| crystal | space group | system | theory | remark | result |
|---|---|---|---|---|---|
| NiPdF6 | R-3 | - | r2SCAN+U shifted to the HSE06 gap | - | ordinary-ray index of refraction at a wavelength of 589 nm 2.01; refractive index n<sub>c</sub> at 589 nm 2.06 |
| orthorhombic FeRhPd<sub>2</sub>Pt<sub>2</sub> | Pmc2<sub>1</sub> | - | DFT (r2SCAN) | - | net spin moment 0.82 Bohr magnetons per atom |
| Tl2Pt3SnS6 | P-3m1 | 119Sn Mössbauer spectrum | DFT (r2SCAN) | - | Sn Mössbauer isomer shift with respect to CaSnO<sub>3</sub> or SnO<sub>2</sub> 1.61 mm/s; QS(Sn) -0.90 mm/s; tin electric field gradient (V<sub>zz</sub>) 10.9 ×10²¹ V/m²; asymmetry parameter of the electric field gradient at Sn 0.00 |
| trigonal Rb<sub>3</sub>BiPa<sub>2</sub>O<sub>9</sub> | P-3m1 | - | r2SCAN shifted to the HSE06 gap+SOC | - | direct absorption onset at α = 1 μm⁻¹ 3.13 eV; computed offset of the absorption onset above the band gap 0.35 eV; direct absorption onset at α = 10 μm⁻¹ 3.20 eV; direct optical absorption coefficient α at λ = 589 nm 0.00 per μm; limiting efficiency of a 0.5-micrometre-thick solar cell based on the direct absorption spectrum 2.8 % |
| EuIn2Pb | P4/mmm | - | DFT (r2SCAN) | - | nearest-neighbour Eu–Pb distance 3.32 Å; smallest indium–indium separation d<sub>min</sub> 3.32 Å |
| tetragonal Hf<sub>2</sub>CrRh | P4/mmm | - | DFT (r2SCAN) | - | hafnium electric field gradient (V<sub>zz</sub>) -0.47 ×10²¹ V/m²; asymmetry parameter of the electric field gradient at Hf 0.00; unsigned quadrupole coupling constant (QCC) of Hf 38.1 MHz; highest nuclear quadrupole resonance frequency of hafnium 8.16 MHz; chromium electric field gradient (V<sub>zz</sub>) 2.79 ×10²¹ V/m²; asymmetry parameter of the electric field gradient at Cr 0.00 |
| hexagonal CaPd<sub>6</sub>In | P-6m2 | - | DFT (r2SCAN) | - | average net Bader charge per Ca atom 1.32 e; average net Bader charge per Pd atom -0.35 e; average net Bader charge per In atom 0.80 e |
| Ca3LaCo8P8 | P4/mmm | - | DFT (r2SCAN) | - | spontaneous magnetization 0.23 T; spin polarisation at the Fermi level 13 % |
| CsZn4(BO3)(PO4)2 | P21/m | - | r2SCAN shifted to the HSE06 gap | - | refractive index along c* at a wavelength of 589 nm 1.59; a-axis refractive index at 589 nm 1.61; index of refraction along b at a wavelength of 589 nm 1.62 |
| orthorhombic V<sub>6</sub>WRh | Cmmm | - | DFT (r2SCAN) | - | average Bader volume of V 11.5 Å^3; average Bader volume of W 19.5 Å^3; average Bader volume of Rh 19.7 Å^3 |
| Pd5Pt | C2/m | - | DFT (r2SCAN) | - | 4d orbital population per Pd atom (occupied states) 9.2; mean energy of the filled palladium 4d states measured from the Fermi level -2.67 eV; 5d orbital population per Pt atom (occupied states) 8.9; mean energy of the filled platinum 5d states measured from the Fermi level -3.02 eV |
| hexagonal Cs<sub>3</sub>B<sub>6</sub>H<sub>12</sub>S<sub>4</sub>Br | P6<sub>3</sub>mc | - | DFT (r2SCAN) | - | average Bader volume of Cs 38.3 Å^3; average Bader volume of B 3.4 Å^3; average Bader volume of H 10.8 Å^3; average Bader volume of S 25.9 Å^3; average Bader volume of Br 44.9 Å^3 |
| orthorhombic CaLaGa<sub>3</sub> | Cmcm | - | DFT (r2SCAN) | - | 5d orbital population per La atom (occupied states) 2.0; mean energy of the filled lanthanum 5d states measured from the Fermi level -1.77 eV; 4f orbital population per La atom (occupied states) 0.1; mean energy of the filled lanthanum 4f states measured from the Fermi level -1.35 eV; 4s orbital population per Ga atom (occupied states) 1.1; mean energy of the filled gallium 4s states measured from the Fermi level -6.29 eV |
| Tl2CdSnCl6 | R-3 | - | r2SCAN+rVV10 | - | atomic volume 28.9 Å³/atom |
| orthorhombic ordered Hf<sub>0.5</sub>Ti<sub>0.5</sub>TaB<sub>2</sub> | Pmm2 | - | DFT (r2SCAN) | metallic, and in good metals electrons carry most of the heat | ratio of bulk to shear moduli (K/G) 1.26; longitudinal elastic wave velocity (v<sub>l</sub>) 6.68 km s⁻¹; transverse wave speed c<sub>T</sub> 4.15 km s⁻¹; average speed of sound 4.58 km s⁻¹; θ<sub>D</sub> 604 K; amorphous limit of the lattice thermal conductivity 1.6 W/m-K |
| RbSr4(BO3)3 | Ama2 | - | DFT (r2SCAN) | - | average net Bader charge per Rb atom 0.84 e; average net Bader charge per Sr atom 1.63 e; average net Bader charge per B atom 2.38 e; average net Bader charge per O atom -1.61 e |
| monoclinic MoBr<sub>2</sub>Cl<sub>2</sub> | C2/m | - | r2SCAN+U+rVV10 | - | average net Bader charge per Mo atom 1.81 e; average net Bader charge per Br atom -0.40 e; average net Bader charge per Cl atom -0.50 e |
| rhombohedral Mg<sub>12</sub>Ga<sub>6</sub>Sn | R-3 | - | DFT (r2SCAN) | - | gallium electric field gradient (V<sub>zz</sub>) 2.96 ×10²¹ V/m²; asymmetry parameter of the electric field gradient at Ga 0.89; unsigned quadrupole coupling constant (QCC) of Ga 12.2 MHz; highest nuclear quadrupole resonance frequency of gallium 6.87 MHz; tin electric field gradient (V<sub>zz</sub>) -2.35 ×10²¹ V/m²; asymmetry parameter of the electric field gradient at Sn 0.00 |
| monoclinic MnSi<sub>3</sub>P<sub>3</sub> | P2<sub>1</sub> | - | DFT (r2SCAN) | - | spontaneous magnetization 0.20 T; spin polarisation at the Fermi level -100 % |
| Sc2Pd2Zn3 | C2/m | - | DFT (r2SCAN) | - | L* (CIELAB colour) 79; CIELAB a* 0.00; yellowness (b*) 9; chroma C* 9 |
| Sr2PdAu3 | Pmm2 | - | DFT (r2SCAN) | - | real part of the dielectric function at 633 nm 0.73; imaginary dielectric function ε<sub>2</sub>(633 nm) 9.2 |
| tetragonal Ti<sub>9</sub>NbAl<sub>2</sub> | P4/mmm | - | DFT (r2SCAN) | - | average Bader volume of Ti 14.5 Å^3; average Bader volume of Nb 27.1 Å^3; average Bader volume of Al 22.5 Å^3 |
| orthorhombic BaLaPtTe<sub>3</sub> | Cmcm | - | r2SCAN+rVV10 | - | Fermi-level DOS including spin-orbit effects 0.50 per eV per atom |
| tetragonal ordered PbTe<sub>0.8</sub>Se<sub>0.2</sub> | I4/mmm | - | r2SCAN+rVV10 shifted to the HSE06 gap | - | zero-frequency electronic refractive index 4.59; ε<sub>inf</sub> 21.1; refractive index at 589 nm 7.50; Δn(λ → ∞) 0.014; double refraction for 589 nm light 0.006; direct absorption onset at α = 1 μm⁻¹ 1.14 eV |